{"compound": "otherwise H-saturated Si(110) surface", "system": "band of the antisymmetric stretch of H bonded to Ge and Si (one mode per cell) at the reacting site after the step GeH3* → GeH* + H2(g) (at two bonded surface atoms (Si-GeH3 and Si-H)), computational cell 1.3 nm² in area", "method": "DFT (PBEsol)", "remark": "the product may have lower forms", "harm. freq. [cm^-1]": 1442}
{"compound": "amorphous Ga-Zn-O with Ga:Zn = 1:1", "system": "H atom (neighbours Zn at 1.69 Å (which has 3 O), Zn at 1.69 Å (3 O); nearest O at 2.68 and 2.79 Å) at an O vacancy holding one H (charge 0; as H on metal; the missing O was bonded to 2 Ga and 2 Zn; nearest metals Zn at 1.9 Å, Zn at 2.0 Å, Ga at 2.4 Å, Ga at 2.4 Å and Zn at 3.1 Å)", "method": "DFT (r2SCAN)", "remark": "not checked against measurements; a learned potential made the glass; this form is never the stable one in HSE06", "Fermi contact term of the ¹H hyperfine interaction [MHz]": 10.9, "¹H HFCC (smallest-magnitude principal component) [MHz]": 9.7, "principal ¹H hyperfine coupling constant of intermediate magnitude [MHz]": 10.2, "principal value of A(¹H) with the largest magnitude [MHz]": 12.8}
{"compound": "P-4m2 phase of Si₃Ge with tellurium substituted for 6.25% of its germanium atoms (7.5×10²⁰ dopants per cm³)", "system": "long-range-ordered alloy, regularly spaced neutral dopants, constrained to the pristine r2SCAN cell, no SO coupling", "method": "TASK on r2SCAN geometries", "remark": "the same calculation in HSE06 missed its lab check", "optical effective mass of the undoped host in the rigid-band approximation at the same electron concentration [m₀]": 0.453, "unscreened ħω_p (undoped host, rigid bands, same electron concentration) [eV]": 2.14}
{"compound": "amorphous 1:3:2 indium-gallium-zinc oxide", "system": "O atom (bonded to 2 In, 1 Ga and 1 Zn; 3.51 Å from the defect) at interstitial H (charge -1; as H on metal; nearest metals In at 1.7 Å, Zn at 1.9 Å, Ga at 2.3 Å, Ga at 2.9 Å and In at 3.3 Å)", "method": "DFT (r2SCAN)", "remark": "not checked against measurements; a learned potential made the glass; usually not the lowest form at this charge; without the cell's charged background, about 0.2 eV higher per unit of positive charge; with the core hole its sign may differ", "initial-state O 1s binding energy relative to the average for oxygen in the defect-free film [eV]": 0.27, "initial-state ΔBE(O 1s) vs. the same atom without the defect [eV]": 0.01}
{"compound": "CsGa₇", "space_group": "R3̄m, No. 166", "system": "structure optimized with r2SCAN", "method": "PBEsol + Boltzmann transport with a constant mean free path", "remark": "not checked against measurements", "orbital MR (B ⊥ I, Bλ = 100 T nm, three-axis average) [%]": 2.5, "orbital MR (B ⊥ I, Bλ = 1000 T nm, three-axis average) [%]": 72, "orbital Δρ/ρ (B ∥ I, three-axis average, Bℓ = 100 T nm) [%]": 1.1, "orbital Δρ/ρ (B ∥ I, three-axis average, Bℓ = 1000 T nm) [%]": 23}
{"compound": "freestanding (110)-oriented film of rocksalt ZnO (Fm-3m, 16 cation layers thick)", "system": "no adsorbates", "method": "r2SCAN+rVV10", "remark": "this method missed its lab check", "surface relaxation of the metal-layer spacing d_7,8 compared with the bulk crystal (first layer outermost, mean of both surfaces) [%]": -0.2, "surface relaxation of the metal-layer spacing d_8,9 compared with the bulk crystal (first layer outermost, mean of both surfaces) [%]": 0.2}
{"compound": "R-type WS₂ homobilayer with AbA BcB stacking", "system": "anion positions in capital letters, lowest atomic plane first", "method": "rev-vdW-DF2 in Quantum ESPRESSO on VASP's geometries", "remark": "not checked against measurements", "change in electrostatic potential from the bottom vacuum to the top vacuum [mV]": -60.6}
{"compound": "bilayer of WSSe (S-W-Se from the bottom) on MoSe2 in AbA AbA stacking", "system": "stacking notation starts at the bottom, capitals mark anions, common in-plane lattice imposed on the layers", "method": "DFT-LDA", "remark": "not checked against measurements", "relative energy with respect to AbA BcB stacking [meV per unit cell]": 75.64, "d_int (distance between the layers' facing atomic planes) [Å]": 3.725, "change in electrostatic potential from the bottom vacuum to the top vacuum [mV]": 648.0}
{"compound": "Si₃N₄(0001) (β phase, NH₂: 6.0 nm⁻², NH: 6.0 nm⁻²)", "system": "Cl atom (in BCl2; bonded to B; one of 2 alike) of the adsorbed product of the step N-H* + BCl3 → N-BCl2* + HCl, adsorption density 0.67 nm⁻²", "method": "PBEsol ΔSCF on r2SCAN+rVV10 geometries", "remark": "not checked against measurements; the product may have lower forms", "Cl 2p3/2 XPS chemical shift referenced to the Cl atom bonded to B in the free BCl₃ molecule [eV]": -2.73}
{"compound": "hydrogenated a-SiCN containing 39 atom % H (Si₃₆N₂₂C₂₈H₅₄ supercell)", "system": "one Kr atom, most stable site in a single supercell, center 2.17 Å from the nearest unperturbed host atom, shortest guest–host distance d(Kr–H) = 2.80 Å", "method": "r2SCAN+rVV10", "remark": "not checked against measurements; the glass is a bond-switching model", "ΔE_sol (free gas → dissolved state, negative if exothermic) [eV]": -0.13, "ZPE term in the dissolution energy [eV]": 0.01}
{"compound": "amorphous Ga-Zn-O with Ga:Zn = 1:2", "system": "O atom (bonded to 2 Ga and 1 Zn; 3.58 Å from the defect) at interstitial H (charge -1; as H on metal; nearest metals Ga at 1.5 Å, Zn at 2.2 Å, Zn at 2.3 Å, Zn at 2.9 Å and Zn at 3.4 Å)", "method": "DFT (r2SCAN)", "remark": "not checked against measurements; a learned potential made the glass; usually not the lowest form at this charge; without the cell's charged background, about 0.2 eV higher per unit of positive charge; with the core hole its sign may differ", "initial-state O 1s binding energy relative to the average for oxygen in the defect-free film [eV]": 0.04, "initial-state ΔBE(O 1s) vs. the same atom without the defect [eV]": -0.26}
{"compound": "polar orthorhombic (space group No. 29) Hf₀.₅Zr₀.₅O₂ co-substituted with La (6.25% of cation sites) and Ti (3.12% of cation sites) plus compensating O-site vacancies (1.56% of O sites)", "system": "stress-free, single Zr₁₅Hf₁₄La₂TiO₆₃ special quasirandom structure, collective polarization reversal through the Pbcm intermediate with oxygen crossing the cation planes", "method": "DFT (PBEsol)", "remark": "not checked against measurements", "polarization switching barrier [meV per formula unit]": 132.8, "energy of the switched state referenced to the as-built state, dopants staying on the same sites [meV per formula unit]": 6.0, "spontaneous polarisation along c, taken as half the switched charge [μC/cm²]": 66.6}
{"compound": "gaseous NbO(OMe)⁺", "system": "cation of: methoxooxoniobium", "method": "ωB97M-V//ωB97X-D3(BJ)", "ground-state 2S + 1 value": 2}
{"compound": "hydrogenated a-C containing 36 atom % H (C₉₆H₅₄ supercell)", "system": "one Ne atom, most stable site in a single supercell, center 2.69 Å from the nearest unperturbed host atom, shortest guest–host distance d(Ne–H) = 2.70 Å", "method": "r2SCAN on r2SCAN+rVV10 geometries", "remark": "not checked against measurements; the glass is a bond-switching model", "ΔE_sol (free gas → dissolved state, negative if exothermic) [eV]": -0.06}
{"compound": "gas-phase dissociative ionization e⁻ + n-C4F9 → CF3CF2CF2CF + F⁺ + 2 e⁻", "system": "parent molecule: nonafluorobutyl radical", "method": "r2SCAN-D4//ωB97X-D3(BJ)", "remark": "not checked against measurements", "thermochemical reaction threshold ΔE(0 K) [eV]": 22.63}
{"compound": "gas-phase reaction Zr(vinyl)Cl3 → ZrCl3 + vinyl", "method": "a collision-limit estimate on ωB97M(2)//PBE0-D3(BJ)", "remark": "not checked against measurements", "upper-bound log10 k(p→∞) at 200 °C, with k in s⁻¹": -18.1, "upper-bound log10 k(p→∞) at 300 °C, with k in s⁻¹": -11.8, "upper-bound log10 k(p→∞) at 400 °C, with k in s⁻¹": -7.3}
{"compound": "rearranged model of amorphous Al₂O₃ with OH termination in which bromine replaces 5.4 OH groups per square nanometer", "system": "reaction OH(surface) + 1/2 Br2(g) → Br(surface) + 1/2 O2(g) + 1/2 H2(g), periodic surface cell, 1.11 nm² in area", "method": "HSE06//r2SCAN+rVV10", "remark": "not checked against measurements; a rebuilt layer, which a real surface needn't reach; one patch of a glass that a learned potential made", "cumulative average reaction energy up to this coverage, starting from zero [eV]": 2.08}
{"compound": "low-density amorphous structure of InGaZnO₄ at 5.24 grams per cubic centimetre", "system": "O atom (bonded to 1 In, 1 Ga and 1 Zn; 2.86 Å from the defect) at an O vacancy holding one H (charge -1; as H on metal; the missing O was bonded to 2 Ga and 1 Zn; nearest metals Ga at 1.7 Å, Ga at 1.8 Å, Zn at 3.1 Å, Zn at 3.3 Å and In at 3.4 Å)", "method": "LAK on r2SCAN geometries", "remark": "such values missed their lab check; a learned potential made the glass; metals trap two of the electrons, and in HSE06 such forms are almost never as stable as charge +1", "oxygen-17 quadrupolar coupling C_Q [MHz]": 4.54}
{"compound": "cubic diindium trioxide", "system": "Pd_In, indium site of S₆ point symmetry, defect with charge +1 e", "method": "DFT (r2SCAN)", "Pd displacement from the ideal lattice site [Å]": 0.00}
{"compound": "CuAu-ordered Ga₀.₅Al₀.₅As", "system": "Cr_Al, atomically ordered alloy", "method": "hybrid DFT (HSE06)", "nearest-neighbor Cr-As distance (charge state -2) [Å]": 2.50, "Δr(Cr) from the lattice site, q = -2 [Å]": 0.01}
{"compound": "amorphous SiO2 with 4.1 Si-CH3 per nm²", "system": "C atom (in a molecule with no bond to the surface; bonded to 3 H and O) of intact adsorbed Hf(MeCp)2Me(OMe), coverage 0.69 per nm²", "method": "r2SCAN on r2SCAN+rVV10 geometries", "remark": "one small patch, and a learned potential made the glass", "ground-state q_Bader(C) [e]": 0.59, "Q_Bader of C (final state, incl. core-hole charge) [e]": -0.51, "change in adsorbate Bader electron population from the ground state to the core-hole state (overestimates electron transfer)": 0.04}
{"compound": "h-boron nitride", "space_group": "P6₃/mmc, No. 194", "system": "Al_B, at the measured lattice, charge 0, atom: B with 3 N at 1.43 to 1.50 Å, 2.7 Å from the defect", "method": "HSE06 ΔSCF on r2SCAN geometries", "remark": "such values missed their lab check, which had only other elements", "ΔBE(B 1s) vs. defect-free bulk [eV]": 0.77}
{"compound": "hydroxylated m-HfO₂(1̄11) [2.3 terminal + 2.3 bridging OH nm⁻², 4.6 OH nm⁻² → Cl]", "system": "removal of one surface atom as HfCl4(g), periodic surface cell, 1.31 nm² in area", "method": "RPBE//r2SCAN+rVV10", "remark": "not checked against measurements; an upper bound", "E_removal (easiest site found, any ligands from the surface) [eV]": 3.53}
{"compound": "gaseous OsS2", "system": "name: osmium disulfide", "method": "ωB97X-D3(BJ)", "zero-point energy [eV]": 0.082}